DFT results

We ran GGA-PBEsol on W substituting for Sc at the Σ5 (210)[001] symmetric tilt grain boundary in L12 Al3Sc (one solute atom per 1.12 nm²) (remark: not checked against measurements) and found that its segregation energy at the most stable site, relative to a substitutional site in bulk Al3Sc (negative = favorable segregation) is -0.40 eV.
We ran r²SCAN on substitutional Co on Al sites at the Al3Sc(111)/O-terminated α-quartz SiO2(0001) coincidence interface (substituting on the most open Al site, one solute atom per 0.87 nm², matched at 3:4 surface cells, rotated by 30°, SiO2 strained by 1.7% and 1.7%) (remark: not checked against measurements; an idealized interface, with no sites tried inside the SiO2; the partner has distorted; a lower structure may exist) and found that its solute segregation energy, referenced to a substitutional site in bulk Al3Sc (negative values favour segregation) is 0.42 eV.
We ran RPBE on Sc substituting for Al at the coincidence interface of Al3Sc(111) with Si-terminated 3C-SiC(111) (one antisite atom per 1.16 nm², matched at 4:13 surface cells, rotated by 13.9°, SiC strained by 4.1% and 4.1%) (remark: not checked against measurements; an idealized interface, with no sites tried inside the SiC) and found that its segregation energy at the most stable site, relative to a substitutional site in bulk Al3Sc (negative = favorable segregation) is -1.61 eV.
We ran r²SCAN+rVV10 on P substituting for Sc at the coincidence interface of Al3Sc(111) with two sheets of graphene (substituting on the most open Sc site, one solute atom per 0.87 nm², matched at 3:16 surface cells, rotated by 30°, graphene strained by 1.8% and 1.8%) (remark: not checked against measurements; an idealized interface, with no sites tried inside the graphene; the solute relaxes over 1 Å off that site) and found that its solute segregation energy, referenced to a substitutional site in bulk Al3Sc (negative values favour segregation) is -2.02 eV.